crystal	space group	case	theory	substitution energy [eV]
ScCuSi	P31m	Ta_{Sc}, substituted fraction x = 1/9	SevenNet-l3i5 (machine-learned potential)	0.84